First-principles data

At the PET-MAD corrected by r²SCAN, by classical dynamics level, BiF7Pb2 in I4 (element: F, temperature: 800, vacancies: 4) (remark: the mean slope of a curved Arrhenius plot) shows a F diffusion activation energy E_a (4% of F sites vacant, MD with a DFT-corrected MLIP) of 0.48 eV.